AlAsInSb (space group P3m1), Mg_In (next to 1 As and 3 Sb), substituted fraction x = 1/8 by r2SCAN+rVV10 (remark: doubtful: the moment doesn't fit the electron count, so bands are partly filled on this k-mesh) => total spin moment ms of the cell 0.556 Bohr magnetons, maximum site-projected spin moment 0.070 Bohr magnetons
O8SnV3 (space group P1), Cr_V (site 3 of 3), substituted fraction x = 1/9 by SOGGA => total spin moment ms of the cell 10 Bohr magnetons, maximum site-projected spin moment 2.750 Bohr magnetons
B2 RuV (space group Pm-3m), Lu_V, 12.5% Lu substitution by PBEsol+SOC (remark: doubtful) => total spin moment ms of the cell 3.93 Bohr magnetons, maximum site-projected spin moment 0.742 Bohr magnetons
AlAsIn5N5 (space group P3m1), v_In^0 (site 4 of 5), periodic cell with 36 atoms by HISS (remark: doubtful: a label or description may not fit the structure that was computed) => total spin moment ms of the cell 1 Bohr magnetons, maximum site-projected spin moment 0.154 Bohr magnetons
Pu2O2S (space group P-3m1), neutral O vacancy, 30-atom cell by TM => total spin moment ms of the cell 61.94 Bohr magnetons, maximum site-projected spin moment 5.110 Bohr magnetons
As2Ge2Te5 (space group P-3m1), substitutional vanadium impurity at the germanium site, substituted fraction x = 1/8 by LDA => total spin moment ms of the cell 2.974 Bohr magnetons, maximum site-projected spin moment 2.547 Bohr magnetons
Ca2LaN4Ta (space group Pmn21), v_La^0, periodic cell with 32 atoms by vdW-DF-cx => total spin moment ms of the cell 2.998 Bohr magnetons, maximum site-projected spin moment 0.466 Bohr magnetons
MgCeNi4 (space group F-43m), Li substituting for Mg, 1 in 8 by optPBE-vdW (remark: doubtful) => total spin moment ms of the cell 1.022 Bohr magnetons
CuO7Rb4Si2 (space group P-1), S_O (site 3 of 4), substituted fraction x = 1/14 by PBEsol => total spin moment ms of the cell 2 Bohr magnetons, maximum site-projected spin moment 0.549 Bohr magnetons
Hf3S7SeZr (space group P3m1), I_S (site 1 of 7), substituted fraction x = 1/28 by HSE06+D3(BJ) (remark: doubtful) => total spin moment ms of the cell 0.500 Bohr magnetons, maximum site-projected spin moment 0.063 Bohr magnetons
Al2CuO4 (space group I41/amd), Fe_Al, substituted fraction x = 1/8 by HSEsol => total spin moment ms of the cell 5 Bohr magnetons, maximum site-projected spin moment 0.988 Bohr magnetons
Mo3S6Se4W2 (space group Cm), v_W^0 (next to 3 S and 3 Se), periodic cell with 30 atoms by r2SCAN+D3(BJ) (remark: doubtful: the moment doesn't fit the electron count, so bands are partly filled on this k-mesh) => total spin moment ms of the cell 0.667 Bohr magnetons, maximum site-projected spin moment 0.192 Bohr magnetons
Al2Se3 (space group I41md), neutral Al vacancy, 30-atom cell by LDA (remark: doubtful) => total spin moment ms of the cell 0.319 Bohr magnetons, maximum site-projected spin moment 0.087 Bohr magnetons
scheelite-type SrMoO4 (space group I41/a), Al substituting for Mo, 1 in 4 by r2SCAN => total spin moment ms of the cell 3 Bohr magnetons, maximum site-projected spin moment 0.591 Bohr magnetons
AuKRbSb (space group P21/m), v_K^0, periodic cell with 32 atoms by MS-PBEl => total spin moment ms of the cell 0.999 Bohr magnetons, maximum site-projected spin moment 0.077 Bohr magnetons
Lu2MgO6Ti (space group P21/c), Li_i^0, periodic cell with 40 atoms by AM05 => total spin moment ms of the cell 1 Bohr magnetons, maximum site-projected spin moment 0.438 Bohr magnetons
6H-SZn (space group P63mc), Au_Zn (site 1 of 3), substituted fraction x = 1/24 by PBEsol+D3(BJ) (remark: doubtful: the moment doesn't fit the electron count, so bands are partly filled on this k-mesh) => total spin moment ms of the cell 0.555 Bohr magnetons, maximum site-projected spin moment 0.154 Bohr magnetons
Al2MoO9Sr3 (space group P-3m1), N_O (next to 1 Al and 1 Mo), 3.7% N substitution by PBEsol (remark: doubtful: the moment doesn't fit the electron count, so bands are partly filled on this k-mesh) => total spin moment ms of the cell 0.855 Bohr magnetons, maximum site-projected spin moment 0.080 Bohr magnetons
Na4NpO5 (space group I4/m), neutral O vacancy (5-fold site), 30-atom cell by r2SCAN => total spin moment ms of the cell 5 Bohr magnetons, maximum site-projected spin moment 2.171 Bohr magnetons
K3NbSeTe3 (space group R3m), v_Te^0, periodic cell with 32 atoms by PBEsol => total spin moment ms of the cell 1.995 Bohr magnetons, maximum site-projected spin moment 1.085 Bohr magnetons
Cs3F6Rh (space group R-3), Rh_i^0, periodic cell with 30 atoms by rMGGAC => total spin moment ms of the cell 1 Bohr magnetons, maximum site-projected spin moment 0.984 Bohr magnetons
Ga2Ge3N8Zn3 (space group P-4), v_Ga^0 (site 2 of 2), periodic cell with 32 atoms by PBEsol (remark: doubtful: the moment doesn't fit the electron count, so bands are partly filled on this k-mesh) => total spin moment ms of the cell 1.64 Bohr magnetons, maximum site-projected spin moment 0.284 Bohr magnetons
BaS4SrTi (space group P21/m), Bi_Sr, substituted fraction x = 1/4 by PBEsol => total spin moment ms of the cell 0.998 Bohr magnetons, maximum site-projected spin moment 0.327 Bohr magnetons
O11SrTa4 (space group P6322), Zr_Ta (site 2 of 2), substituted fraction x = 1/8 by PBEsol (remark: doubtful) => total spin moment ms of the cell 0.244 Bohr magnetons, maximum site-projected spin moment 0.034 Bohr magnetons
LiCa3SbO6 (space group R-3c), Ge substituting for Sb, 1 in 4 by v2-sregTM => total spin moment ms of the cell 1 Bohr magnetons, maximum site-projected spin moment 0.097 Bohr magnetons
Cr2NbSe6, v_Se^0 (next to 2 Cr and 1 Nb) in a sheet, periodic cell with 27 atoms by r2SCAN (remark: doubtful) => total spin moment ms of the cell 16.55 Bohr magnetons
Cs4CdZnPb2 (space group C2/m), neutral Zn vacancy, 32-atom cell by PBEsol => total spin moment ms of the cell 0.070 Bohr magnetons, maximum site-projected spin moment 0.003 Bohr magnetons
ThTlTe2Cl (space group P-1), Se substituting for Cl, 1 in 6 by B3PW91 (remark: doubtful) => total spin moment ms of the cell 1 Bohr magnetons
YbMnSb2 (space group P4/nmm), Fe substituting for Mn, 1 in 8 by r2SCAN (remark: doubtful: the moment doesn't fit the electron count, so bands are partly filled on this k-mesh) => total spin moment ms of the cell 0.561 Bohr magnetons, maximum site-projected spin moment 4.037 Bohr magnetons
Al8Fe5 (space group I-43m), Mn_Al (12-fold site), substituted fraction x = 1/16 by PBEsol (remark: doubtful) => total spin moment ms of the cell 16.52 Bohr magnetons
BaCuPS4 (space group I-4), Ni_Cu, substituted fraction x = 1/4 by PBEsol => total spin moment ms of the cell 1 Bohr magnetons, maximum site-projected spin moment 0.604 Bohr magnetons
S2SeTeZn4 (space group I-4), As_Se, substituted fraction x = 1/5 by PBEsol (remark: doubtful) => total spin moment ms of the cell 0.297 Bohr magnetons, maximum site-projected spin moment 0.061 Bohr magnetons